* scandium indium sulfide ScIn₂S₄ [Imma, #74], neutral In vacancy (4-fold site), 28-atom host supercell, chemical potentials taken from the elemental phases: rMS-RPBEl (remark: doubtful: it includes the strain energy of another functional's geometry) formation energy E_f -1.30 eV
* barium tantalum tin oxide Ba₃TaSn₂O₉ [P4/mmm, #123], neutral Ta self-interstitial, 30-atom host supercell, chemical potentials taken from the elemental phases: SevenNet-l3i5 (machine-learned potential) formation energy E_f 3.89 eV
* HfZrCTe [P-3m1, #164], neutral Te-on-Hf antisite, 32-atom host supercell, chemical potentials taken from the elemental phases: SevenNet-0 (machine-learned potential) formation energy E_f 4.02 eV
* Ge₃Si₈C [Cm, #8], neutral Ge vacancy (next to 2 Ge and 2 Si), 36-atom host supercell, chemical potentials taken from the elemental phases: GGA-PBEsol formation energy E_f 1.45 eV
* palladium gallium fluoride PdGaF₆ [P-1, #2], neutral Ga vacancy, 32-atom host supercell, chemical potentials taken from the elemental phases: r2SCAN+D3(BJ) formation energy E_f 8.15 eV
* strontium calcium antimonide SrCa₈Sb₆ [R-3, #148], neutral Sb vacancy, 30-atom host supercell, chemical potentials taken from the elemental phases: HSE formation energy E_f 3.96 eV
* BaCaMn2O5 [P4/mmm], neutral Mn vacancy, 36-atom cell, from the pure elements: GGA-PBEsol (remark: not the ground state) formation energy E_f 2.10 eV
* In₂Al₆As₃Sb₅ [R3m, #160], neutral As-on-Sb antisite (site 3 of 5), 48-atom host supercell, chemical potentials taken from the elemental phases: GGA-PBEsol formation energy E_f -0.46 eV